Relaxed structures from a DFT study of the reaction Ti(CH3)Cl3* → Ti(CH2)Cl3* + H* on Si-terminated C54-TiSi2(111) precovered with 5.9 I per nm²

They can include metastable forms and reference structures, such as a clean host or a free molecule. Learned potentials proposed many of the starting structures, and made any amorphous part.

A slab (I8Si48Ti24), relaxed in rev-vdW-DF2 with the first 30 atoms held:
80
Lattice="11.8869 0 0 -3.2621 11.4608 0 0 0 27.5" pbc="T T F"
Si 0.07 2.651 6
Si 6.014 2.651 6
Si 2.945 6.471 6
Si 8.889 6.471 6
Si -0.123 10.292 6
Si 5.82 10.292 6
Si 3.042 1.896 6.934
Si 8.986 1.896 6.934
Si -0.026 5.716 6.934
Si 5.917 5.716 6.934
Si 2.849 9.536 6.934
Si 8.792 9.536 6.934
Ti 5.072 0.384 7.256
Ti 11.016 0.384 7.256
Ti 2.004 4.204 7.256
Ti 7.947 4.204 7.256
Ti -1.065 8.024 7.256
Ti 4.879 8.024 7.256
Ti -0.968 3.448 8.19
Ti 4.975 3.448 8.19
Ti 1.907 7.269 8.19
Ti 7.85 7.269 8.19
Ti -1.162 11.089 8.19
Ti 4.782 11.089 8.19
Si 1.062 1.936 8.512
Si 7.005 1.936 8.512
Si 3.937 5.757 8.512
Si 9.88 5.757 8.512
Si 0.868 9.577 8.512
Si 6.812 9.577 8.512
Si 3.948 1.237 9.45
Si 9.903 1.225 9.417
Si 0.894 5.032 9.435
Si 6.84 5.026 9.435
Si -2.151 8.867 9.447
Si 3.8 8.858 9.436
Si 2.915 3.494 9.726
Si 8.843 3.48 9.714
Si -0.17 7.294 9.719
Si 5.791 7.268 9.716
Si 2.682 11.13 9.745
Si 8.646 11.118 9.701
Si -0.044 2.699 10.494
Si 2.831 6.527 10.493
Si 5.736 10.375 10.496
Si 5.938 2.67 10.634
Si 8.76 6.499 10.553
Si -0.185 10.392 10.626
Ti 7.696 8.776 11.042
Ti 7.985 1.165 11.102
Ti -1.067 4.979 11.114
Ti 4.864 5.001 11.114
Ti 1.845 8.813 11.131
Ti 1.971 1.182 11.202
Ti 10.941 0.398 11.968
Ti 7.805 4.147 11.981
Ti 1.915 4.269 11.989
Ti -1.25 7.936 11.999
Ti 4.856 8.058 11.957
Si -2.242 10.258 12.028
Ti 4.985 0.418 12.083
Si 3.912 2.765 12.089
Si 0.841 6.57 12.133
Si 9.829 2.695 12.161
Si 6.821 6.505 12.193
Si 3.764 10.343 12.196
Si 6.135 10.073 12.837
Si 0.218 2.56 12.852
Si 3.127 6.404 12.863
Si 9.072 6.198 12.994
Si 0.362 9.573 13.04
Si 5.924 2.976 13.278
I 2.868 0.407 14.148
I 3.279 11.459 14.615
I 1.344 3.801 14.89
I 8.965 4.318 14.878
I 4.401 7.476 14.882
I 7.508 11.121 14.882
I -0.352 7.959 14.988
I 5.231 3.458 15.708
